DFT results

crystal & symmetry & theory & remark & net magnetic moment μ [μB per atom] \\
\hline
SrPa2O6 & P63/mmc, hexagonal & r²SCAN & - & 0.0 \\
Lu3TlB & Pm-3m, cubic & r²SCAN & - & 0.0 \\
lead monoselenide & R-3, rhombohedral & GGA-PBE & - & 0.0 \\
A15 Ta3Sn & - & r²SCAN & - & 0.0 \\
Gd2YAl3WO12 & P1 & r2SCAN+U & the magnetic order is undecided & 0.7 \\
Be4In5Ir3S16 & P-1, triclinic & HSE06 & - & 0.0 \\
BaLaTi2O6 & P4/mmm, tetragonal & GGA-PBE & - & 0.0 \\
RbBiMgPdO6 & P312, trigonal & r²SCAN & - & 0.0 \\
Ni2InSbO6 & R3 & r²SCAN & - & 0.0 \\
LiCa2Ir3 & P63/mmc & r²SCAN & the magnetic order is undecided & 0.2 \\
Hg2MoSe2 & R3m, rhombohedral & HSEsol & - & 0.0 \\
gallia & Pnma, orthorhombic & r2SCAN+U & - & 0.0 \\